Calculated properties

Formula, Symmetry, Functional, Elastic modulus C44 [GPa], ν (Hill average), Longitudinal sound velocity v_l (polycrystalline) [km s⁻¹], Aggregate shear-wave velocity V_S [km s⁻¹], θ_D from the mean sound velocity [K]
trigonal F6GeLiRb, P312, PET-MAD-S 1.6 (machine-learned potential), 16.07, 0.291, 3.921, 2.128, 284.3